First-principles data

diamond cubic Si (Fd-3m), interstitial Fe next to interstitial H, charge +2, spin 3/2, about Cs symmetry, nucleus: Si with 4 Si at 2.34 to 2.36 Å, 4.54 Å from the atom with the most spin / r2SCAN on HSE06 geometries / net spin on the atom (in its Voronoi cell): 0.014 electrons
m-hafnia, (Fᵢ + N_O) complex, charge -1, spin 1/2, on the O site with 3 Hf at a mean 2.08 Å, about C1 symmetry, nucleus: Hf with 7 O at 2.05 to 2.31 Å and 1 F at 2.20 Å, 4.19 Å from the atom with the most spin / PBEsol on HSE06 geometries (remark: this charge is never the stable one) / net spin on the atom (in its Voronoi cell): 0.006 electrons
4H-silicon carbide, (V_Si + Ti_Si) complex, 4H polytype, charge -3, spin 1/2, on the hexagonal site of Si and the quasi-cubic site of Si, about C1 symmetry, nucleus: Ti with 4 C at 1.85 to 2.19 Å, part of the defect, 4.32 Å from the atom with the most spin / r2SCAN on HSE06 geometries / net spin on the atom (in its Voronoi cell): 0.005 electrons